First-principles data

1. Hf2MoN3 (P-3m1), -1.2% biaxial strain in the (0001) plane: r2SCAN out-of-plane strain normal to (0001) 1.532 %
2. carborundum (No. 186), -0.5% biaxial strain in the (0001) plane: PBEsol out-of-plane strain normal to (0001) 0.107 %
3. hexagonal lanthanum tribromide, +1.2% biaxial strain in the (0001) plane: PBEsol out-of-plane strain normal to (0001) -1.146 %
4. ordered Hf0.75Ti0.25N (No. 166), +3% biaxial strain in the (0001) plane: PBEsol out-of-plane strain normal to (0001) -2.402 %
5. Na3Cl2I (No. 164), +1.6% biaxial strain in the (0001) plane: PBE out-of-plane strain normal to (0001) -1.327 %
6. InPtCe (No. 189), +1% biaxial strain in the (0001) plane: LDA out-of-plane strain normal to (0001) -1.373 %
7. ordered In0.5Ga1.5O3 (No. 146), +2% biaxial strain in the (0001) plane: PBEsol out-of-plane strain normal to (0001) -1.579 %
8. CoRuMo2Ta4 (No. 166), -2% biaxial strain in the (0001) plane: PBEsol out-of-plane strain normal to (0001) 2.051 %
9. ordered SnS0.6Se1.4 (No. 156), -3% biaxial strain in the (0001) plane: r2SCAN+D3(BJ) out-of-plane strain normal to (0001) 2.308 %
10. AlAg (No. 187), -1.6% biaxial strain in the (0001) plane: LDA out-of-plane strain normal to (0001) 1.536 %
11. 2H-zinc monosulfide, +2% biaxial strain in the (0001) plane: r2SCAN out-of-plane strain normal to (0001) -1.100 %
12. TaLi2AsO6 (No. 146), +1.2% biaxial strain in the (0001) plane: PBE out-of-plane strain normal to (0001) -0.754 %
13. Zn6S5Se (No. 156), -1.5% biaxial strain in the (0001) plane: PBEsol out-of-plane strain normal to (0001) 0.977 %
14. GeSiCSn (No. 156), -3% biaxial strain in the (0001) plane: PBEsol out-of-plane strain normal to (0001) 1.038 %
15. ZnMg2O3 (No. 187), -0.5% biaxial strain in the (0001) plane: r2SCAN out-of-plane strain normal to (0001) 0.431 %
16. rhombohedral diindium trioxide, +2% biaxial strain in the (0001) plane: PBE out-of-plane strain normal to (0001) -1.925 %
17. GaInO3 (No. 148), +2.4% biaxial strain in the (0001) plane: PBE out-of-plane strain normal to (0001) -1.889 %
18. Zr3Hf2CN4 (No. 166), -0.5% biaxial strain in the (0001) plane: r2SCAN out-of-plane strain normal to (0001) 0.398 %
19. Sc5PtSb3 (P63/mcm), -1.5% biaxial strain in the (0001) plane: PBE out-of-plane strain normal to (0001) 2.889 %
20. ordered InSe0.75S0.25 (No. 156), -2% biaxial strain in the (0001) plane: PBE+D3(BJ) out-of-plane strain normal to (0001) 1.329 %
21. ordered MoSSe0.75Te0.25 (No. 156), +2.25% biaxial strain in the (0001) plane: PBE+D3(BJ) out-of-plane strain normal to (0001) -0.811 %
22. CuPt-ordered GaAlAs2 (R3m), +2.4% biaxial strain in the (0001) plane: PBE out-of-plane strain normal to (0001) -1.030 %
23. Fe3LaSi2 (No. 191), -1.2% biaxial strain in the (0001) plane: PBE out-of-plane strain normal to (0001) 0.958 %
24. caesium lead chloride (No. 160), -0.5% biaxial strain in the (0001) plane: PBEsol out-of-plane strain normal to (0001) 0.789 %